Simulation summary

Fe2CoNi(110) (P4/mmm, No. 123) (8.2 Å thick film) was studied in DFT-PBE, where its net spin moment equals 2.01 μB/atom.
Within DFT-PBEsol, TaV2MoO6 (R3, No. 146) (remark: doubtful) is found to have a net spin moment of 0.30 μB/atom.
Within DFT-PBEsol, the (110) surface of Fe3Ni2 (I4/mmm) (5.3 Å film) is found to have a net spin moment of 1.94 μB/atom.
Ti2MnCo(110) (P4/mmm, No. 123) (8.4 Å thick film) was studied in DFT-PBE, where its net spin moment equals 0.26 μB/atom.
A (111) film of Cu (about 10 Å thick, with Ni for the outermost Cu) was studied in DFT-PBEsol, where its net spin moment equals 0.10 μB/atom.
Within DFT-PBEsol, Fe2O3(10-11) (R-3c, No. 167) (5.8 Å thick film) is found to have a net spin moment of 0.79 μB/atom.
NiTiCl6 (R3, No. 146) was studied in DFT-PBEsol, where its net spin moment equals 0.25 μB/atom.
Within DFT-r2SCAN, the (110) surface of B2 CoFe (Pm-3m) (6.0 Å film) is found to have a net spin moment of 2.35 μB/atom.
A two-dimensional structure of CdI2-type FeBr2 (layer count 2) was studied in LDA (VWN), where its net spin moment equals 1.33 μB/atom.
Within LDA (VWN), RuFe2Ni (P4/mmm, No. 123) is found to have a net spin moment of 1.55 μB/atom.
CeSi(001) (Pnma, No. 62) (5.9 Å thick film) was studied in DFT-PBE, where its net spin moment equals 0.61 μB/atom.
Within DFT-PBEsol, TaCrN2 (P-6m2, No. 187) is found to have a net spin moment of 0.18 μB/atom.
FeCoNi(100) (I4mm, No. 107) (5.0 Å thick film) was studied in DFT-PBE, where its net spin moment equals 1.75 μB/atom.
A sheet of MnZnBr4 (P2/m) (1 layer) was studied in DFT (LDA), where its net spin moment equals 0.83 μB/atom.
Co5Ni(001) (P2/m, No. 10) (6.0 Å thick film) was studied in DFT (LDA), where its net spin moment equals 1.50 μB/atom.
face-centered cubic Co(110) (5.0 Å thick film) was studied in DFT-PBEsol, where its net spin moment equals 1.75 μB/atom.
Within LDA (VWN), a thin film exposing the (100) face of PdNi (film thickness ~13 Å, {111}-oriented with respect to the parent cubic axes, Au in place of the outermost Pd) is found to have a net spin moment of 0.44 μB/atom.
DyNiSb (F-43m) was studied in DFT-r2SCAN, where its net spin moment equals 1.66 μB/atom.
B20 MnSi(001) (P2_13, No. 198) (4.5 Å thick film) was studied in PW91, where its net spin moment equals 1.11 μB/atom.
Within DFT (LDA), a sheet of CoNiBr4 (C2/m) (2 layers) is found to have a net spin moment of 0.81 μB/atom.
Within DFT-PBE, TiCrN2(110) (P4/mmm, No. 123) (4.2 Å thick film) is found to have a net spin moment of 0.73 μB/atom.
CaCo2As2 (I4/mmm, No. 139) was studied in DFT (LDA), where its net spin moment equals 0.24 μB/atom.
Co3ZnF8 (P2/m, No. 10) was studied in DFT-PBEsol, where its net spin moment equals 0.75 μB/atom.
PbO-type FeTe was studied in PBE+D3(BJ), where its net spin moment equals 1.00 μB/atom.
Within DFT-r2SCAN, C40 VSi2(0001) (6.3 Å thick film) is found to have a net spin moment of 0.36 μB/atom.
Fe3Co2Ni(110) (P4/mmm, No. 123) (8.1 Å thick film) was studied in DFT-PBE, where its net spin moment equals 2.12 μB/atom.
Within DFT-PBE, Ni (Fm-3m) is found to have a net spin moment of 0.66 μB/atom. Measurements on Ni (Fm-3m) find a saturation moment per atom of 0.6 μB (fcc).
Within DFT-PBEsol, a thin film exposing the (111) face of Fe3Pt (roughly 9 Å in thickness, outermost Fe sites occupied by Mn) is found to have a net spin moment of 2.54 μB/atom.
VMnB2(010) (Amm2, No. 38) (9.0 Å thick film) was studied in DFT-PBEsol (remark: doubtful), where its net spin moment equals 0.05 μB/atom.
Within revPBE, TiRuO4(010) (Cmmm, No. 65) (13.3 Å thick film) is found to have a net spin moment of 0.21 μB/atom.
Within AM05, a thin film exposing the (10-10) face of K2RhF6 (slab thickness of about 10 Å) is found to have a net spin moment of 0.11 μB/atom.
CoAl (R-3m, No. 166) was studied in DFT-PBE, where its net spin moment equals 0.33 μB/atom.